DFT results

At the r²SCAN and HSE06 level, monoclinic RuLa2Ba4SbO12 [C2/m] shows an ωLO,max of 714 cm-1. According to PBEsol+U, rhombohedral VCrSc2O6 [R3] has an ωLO,max of 697 cm-1. According to r2SCAN, Bi2O2S [P-3m1] has an ωLO,max of 491 cm-1. At the r²SCAN+U and HSE06 level, orthorhombic CrLuO3 shows an ωLO,max of 735 cm-1. At the r2SCAN level, beta-Ga2Se3 shows an ωLO,max of 298 cm-1. According to r2SCAN, cubic ordered Cd0.75Zn0.25S [P-43m] has an ωLO,max of 307 cm-1. At the r2SCAN level, rhombohedral Cu3NaTe2 [R-3m] shows an ωLO,max of 203 cm-1. At the r2SCAN level, triclinic CaSi2B2O8 [P-1] shows an ωLO,max of 1268 cm-1. According to r2SCAN, monoclinic GaCdCuS3 [Cm] has an ωLO,max of 389 cm-1. According to r²SCAN+U and HSE06, monoclinic V2ScO6 [Cm] has an ωLO,max of 974 cm-1. According to r²SCAN and HSE06, Cu2F5 [C2/c] has an ωLO,max of 633 cm-1. According to r²SCAN and r²SCAN+rVV10, rhombohedral HoCsS2 [R-3m] has an ωLO,max of 295 cm-1. At the r2SCAN level, orthorhombic NaGe3P3 [Pmc21] shows an ωLO,max of 400 cm-1. According to r²SCAN and r²SCAN+rVV10, Cs2SnAs2 [Ibam] has an ωLO,max of 231 cm-1. According to r2SCAN, KAg3S2 [Fd-3m] (remark: has imaginary modes) has an ωLO,max of 318 cm-1. According to r²SCAN+U and HSE06, usovite-type Fe2CuCaBa2F14 has an ωLO,max of 589 cm-1.